DFT results

compound & symmetry & system & method & computed largest gap near E$_{F}$ [eV] & computed electronic gap between occupied and empty levels [eV] \\
\hline
ZnGa2S2Te2 & P1 & neutral Ga-on-Zn antisite, 35-atom cell & HSE06 & 1.931 & 0.000 \\